Calculated properties

hexagonal Cr3N(10-10) (space group P6_322, No. 182), non-spin-polarized; PBEsol; vacuum work function 4.2 eV
tetragonal Be2Al2CSeS2 (space group P-4m2, No. 115); r2SCAN; calculated density 3.05 g/cm^3; energy relative to competing phases 31 meV atom⁻¹; cohesive energy 4.72 eV per atom
orthorhombic MnNi2Al3 (space group Cmmm, No. 65); r2SCAN; G 64 GPa; elastic modulus (E) 167 GPa
tetragonal Nb2MoGa (space group P4_2/mmc, No. 131); r2SCAN; calculated density 8.88 g/cm^3; energy relative to competing phases 101 meV atom⁻¹; cohesive energy 5.54 eV per atom; density of states at the Fermi level 0.87 per eV per atom
rhombohedral HgNiO2 (space group R-3m, No. 166), temperature: 300, grain: 50; Boltzmann equation in PET-OMat, on a structure that the potential relaxed and DFT didn't; ratio of coherences' conductivity κC to total lattice thermal conductivity at room temperature (Boltzmann equation, machine-learned force field) 0.65 %; τ_4ph⁻¹/τ_tot⁻¹ for heat-carrying phonons at room temperature (machine-learned potential, Boltzmann equation) 7.1 %; MLIP-BTE mean free path Λ50 at 50% thermal conductivity accumulation at room temperature 68.5 nm; MLIP lattice thermal conductivity in the a direction at room temperature from the phonon BTE 14.04 W/mK; b-axis lattice thermal conductivity at room temperature (machine-learned interatomic potential, phonon BTE) 14.04 W/mK; κL along c at room temperature (MLIP-BTE) 28.51 W/mK
tetragonal Ca3LaInO4 (space group I4mm, No. 107); r2SCAN; E_f -2.8 eV per atom
delafossite CuScO2 (space group R-3m, No. 166); HSE06; magnetic moment 0.0 μ_B/atom
BaReIrB2 (space group I-4m2); r2SCAN; bulk modulus K 103 GPa